First-principles data

CsKSeF₆ (space group P312, no. 149) by PBEsol → calculated largest energy gap near the Fermi level 4.553 eV, calculated E_gap (HOMO-LUMO) 4.553 eV
Al3P2As (space group Pm), Ga substituting for Al (site 5 of 6), 1 in 12 by r2SCAN → calculated largest energy gap near the Fermi level 1.643 eV, calculated E_gap (HOMO-LUMO) 1.643 eV
Cu2CdGeS3Te (space group Cm), P substituting for S (site 1 of 2), 1 in 12 by r²SCAN+D3(BJ)+SOC → calculated largest energy gap near the Fermi level 0.400 eV, calculated E_gap (HOMO-LUMO) 0.000 eV
Rb₂LiCoCl₆ (space group P3̄m1, no. 164), neutral vacant Cl site, 30 atoms/cell by HSE06 (remark: doubtful) → calculated largest energy gap near the Fermi level 1.331 eV
2H-barium nickel trioxide, substitutional Br on the O site, dopant: Br, 8.33% by DD-r²SCANH → calculated largest energy gap near the Fermi level 2.698 eV, calculated E_gap (HOMO-LUMO) 2.698 eV, total spin magnetic moment of the cell 1 μ_B, maximum atom-resolved spin moment 0.960 μ_B
MoO₂Cl₂ (molybdenum dioxydichloride) (space group Cc, no. 9), neutral vacant Cl site (site 2 of 2), 30 atoms/cell by r2SCAN → calculated largest energy gap near the Fermi level 1.593 eV, calculated E_gap (HOMO-LUMO) 0.673 eV
Sb₂Se₂Te (space group R3̄m, no. 166), substitutional Ta on the Sb site, 1 in every 14 substituted by HSE06 → calculated largest energy gap near the Fermi level 0.974 eV, calculated E_gap (HOMO-LUMO) 0.000 eV
BaSbGaS4 (space group P21/m), neutral S vacancy (site 2 of 3), 28-atom cell by HSE06 → calculated largest energy gap near the Fermi level 2.279 eV, calculated E_gap (HOMO-LUMO) 2.279 eV
MgHgSi2As4 (space group I-4), Sb substituting for Si (site 2 of 2), 1 in 16 by PBEsol+D3(BJ) → calculated largest energy gap near the Fermi level 0.481 eV, calculated E_gap (HOMO-LUMO) 0.000 eV
Li₃NpO₄ (space group Fmmm, no. 69), substitutional Ag on the Li site (site 1 of 3), 1 in every 12 substituted by PBEsol → calculated largest energy gap near the Fermi level 0.888 eV, calculated E_gap (HOMO-LUMO) 0.000 eV
LiCoC₄O₄ (space group P4̄3m, no. 215) by TASK → calculated largest energy gap near the Fermi level 4.963 eV, calculated E_gap (HOMO-LUMO) 4.963 eV
Ag₃PSe₄ (space group Pmn2₁, no. 31), substitutional S on the Se site (site 1 of 3), 1 in every 16 substituted by DD-PBE0 → calculated largest energy gap near the Fermi level 1.216 eV, calculated E_gap (HOMO-LUMO) 1.216 eV